First-principles data

formula  symmetry  case  functional  remark  result
tetragonal strontium titanium oxide  No. 140  Ti-site Au (AuTi), charge -1, atom: Sr with 12 O at 2.59 to 3.16 Å, 3.4 Å from the defect  HSE06 ΔSCF on r2SCAN geometries  such values missed their lab check, which had only other elements  ΔE$_{B}$(Sr 3d) relative to the perfect crystal 0.08 eV
hafnium zirconate  No. 7  Hf-site Sr adjacent to Hf-site Sr (SrHf–SrHf), polar orthorhombic phase, Hf and Zr in alternate (001) planes, charge -2, atom: Sr with 8 O at 2.23 to 2.73 Å, part of the defect  r2SCAN ΔSCF  such values missed their lab check, which had only other elements  ΔE$_{B}$(Sr 3d) relative to Sr_Hf (q = -2) 0.08 eV; Sr 3d initial-state CLS vs. Sr_Hf (q = -2) 0.09 eV; final-state relaxation contribution to the Sr 3d BE shift (reference: Sr on the Hf sublattice at charge -2) -0.01 eV